DFT results

rhombohedral Ga2 In2 N5 Ti1 in R3m, on the lattice of In2Ga2AlN5
functional: DFT (r2SCAN)
average DOS within approximately ±0.2 eV of the Fermi level: 0.148 states/eV per atom
spin polarisation in the vicinity of the Fermi level: -4.27 %
largest on-site spin moment: 0.409 μB

Fe2Co3Sn in P-3m1
functional: rSCAN
average DOS within approximately ±0.2 eV of the Fermi level: 0.214 states/eV per atom
spin polarisation in the vicinity of the Fermi level: 36.71 %
largest on-site spin moment: 3.134 μB

orthorhombic Ba1 Bi1 Ca1 Pb1 in Pmmm
functional: rev-vdW-DF2
average DOS within approximately ±0.2 eV of the Fermi level: 0.539 states/eV per atom
⟨vF⟩: 7.406 10⁵ m/s

hexagonal C1 N1 Ta1 Ti1 in P-6m2
functional: MS1
average DOS within approximately ±0.2 eV of the Fermi level: 0.521 states/eV per atom
spin polarisation in the vicinity of the Fermi level: 25.12 %
largest on-site spin moment: 0.668 μB

hexagonal Ba1 Si1 Zn1 in P-6m2
functional: SG4
average DOS within approximately ±0.2 eV of the Fermi level: 0.543 states/eV per atom
⟨vF⟩: 2.202 10⁵ m/s

cubic La3 O1 Y1 in Pm-3m, at 1.5 GPa
functional: DFT-LDA
average DOS within approximately ±0.2 eV of the Fermi level: 0.751 states/eV per atom

Y2Rh2Sb in Immm
functional: DFT (PBEsol)
average DOS within approximately ±0.2 eV of the Fermi level: 0.464 states/eV per atom
Hill-averaged shear modulus GH: 37.29 GPa
E_Hill: 101.5 GPa
Drude ħω_p (rms average over x, y and z): 3.670 eV
product of resistivity and electron mean free path, averaged over directions: 18.94 10⁻¹⁶ Ω m²
Poisson's ratio νH in the Hill approximation: 0.361

orthorhombic Co1 La1 Y1 in Immm
functional: optB88-vdW
average DOS within approximately ±0.2 eV of the Fermi level: 0.943 states/eV per atom

tetragonal Al4 La1 Ti5 in P4/mmm
functional: DFT (PBEsol)
average DOS within approximately ±0.2 eV of the Fermi level: 1.207 states/eV per atom

tetragonal La1 Ni1 Zn1 in P4/nmm, on the lattice of LaNiAl
functional: DFT (PBEsol)
average DOS within approximately ±0.2 eV of the Fermi level: 1.065 states/eV per atom
Drude ħω_p (rms average over x, y and z): 4.307 eV
basal-plane Drude plasma energy ħω_p: 4.046 eV
unscreened plasma frequency along c: 4.786 eV
product of resistivity and electron mean free path, averaged over directions: 9.589 10⁻¹⁶ Ω m²
ρλ figure of merit for basal-plane transport: 10.50 10⁻¹⁶ Ω m²

tetragonal Mn1 Ni1 Si4 in P4/mmm
functional: r2SCAN+SOC
average DOS within approximately ±0.2 eV of the Fermi level: 0.451 states/eV per atom

tetragonal Au1 Cu2 In1 in P4/mmm
functional: DFT (r2SCAN)
average DOS within approximately ±0.2 eV of the Fermi level: 0.256 states/eV per atom
⟨vF⟩: 12.05 10⁵ m/s
Drude ħω_p (rms average over x, y and z): 8.658 eV
basal-plane Drude plasma energy ħω_p: 8.727 eV
unscreened plasma frequency along c: 8.517 eV
product of resistivity and electron mean free path, averaged over directions: 8.431 10⁻¹⁶ Ω m²

HfCuSi2 in P4/nmm, -1.2% biaxial strain in the (001) plane
functional: r2SCAN+SOC
average DOS within approximately ±0.2 eV of the Fermi level: 0.350 states/eV per atom
E_strain: 3.356 meV atom⁻¹
average in-plane stress (tensile positive): -3.178 GPa

PtAu in R-3m, on the lattice of PtPd
functional: PBEsol+SOC
average DOS within approximately ±0.2 eV of the Fermi level: 0.529 states/eV per atom
⟨vF⟩: 6.290 10⁵ m/s

rutile iridium oxide, +3.38% shear strain between [100] and [001]
functional: WC
average DOS within approximately ±0.2 eV of the Fermi level: 0.480 states/eV per atom
E_strain: 4.235 meV atom⁻¹
τ: 3.793 GPa

monoclinic Al2 Ti5 in C2/m, at 6 GPa
functional: r2SCAN+rVV10
average DOS within approximately ±0.2 eV of the Fermi level: 0.905 states/eV per atom

tetragonal Ag1 Co1 Ti1 in I4mm
functional: DFT (PBEsol)
average DOS within approximately ±0.2 eV of the Fermi level: 0.642 states/eV per atom
⟨vF⟩: 2.535 10⁵ m/s
Hill-averaged shear modulus GH: 38.54 GPa
E_Hill: 106.8 GPa
second-order elastic constant C11: 187.1 GPa
second-order elastic constant C12: 176.2 GPa

trigonal Cu1 Y3 Zn2 in P-3m1, on the lattice of Y3AuZn2
functional: WC
average DOS within approximately ±0.2 eV of the Fermi level: 1.041 states/eV per atom

rhombohedral nickel selenide (NiSe) in R-3m, on the lattice of NiTe
functional: rVV10
average DOS within approximately ±0.2 eV of the Fermi level: 0.992 states/eV per atom
⟨vF⟩: 3.085 10⁵ m/s

rhombohedral B2 Bi5 Ga2 In1 in R3m
functional: hybrid DFT (HSE06)
average DOS within approximately ±0.2 eV of the Fermi level: 0.133 states/eV per atom

cubic Co4 Nb1 Sc1 in F-43m, -1% biaxial strain in the (110) plane
functional: DFT (r2SCAN)
average DOS within approximately ±0.2 eV of the Fermi level: 1.224 states/eV per atom
E_strain: 3.087 meV atom⁻¹
average in-plane stress (tensile positive): -4.070 GPa

tetragonal Ge2 La1 Ni1 Sn1 in I4mm
functional: r2SCAN-L
average DOS within approximately ±0.2 eV of the Fermi level: 0.280 states/eV per atom

tetragonal Cu1 Mg4 Rh1 in I422
functional: optB88-vdW
average DOS within approximately ±0.2 eV of the Fermi level: 0.239 states/eV per atom

tetragonal Mg1 Sr2 Zn1 in P4/mmm, +1.12% shear strain between [100] and [001]
functional: MN15-L
average DOS within approximately ±0.2 eV of the Fermi level: 0.862 states/eV per atom
⟨vF⟩: 3.952 10⁵ m/s